Calculated properties

## Al2ZrO5 (Cmcm)
PBEsol results
me*: 1.46 m₀